Simulation summary

When a Zn atom (neighbours O at 1.85, 1.87 and 2.00 Å; nearest metal Ga at 3.04 Å; 2.22 Å from the defect) at an O vacancy (charge +2; the missing O was bonded to 1 In, 1 Ga and 2 Zn; nearest metals Zn at 2.2 Å, In at 2.5 Å, Ga at 2.7 Å, Zn at 3.0 Å and In at 3.5 Å) in a-InGaZnO4 (cooling rate 3 K/ps) is calculated with r²SCAN (remark: such values missed their lab check; a learned potential made the glass; includes a lasting rearrangement of the glass), the ⁶⁷Zn quadrupole coupling constant (C_Q) is 50.8 MHz and the ηQ is 0.58.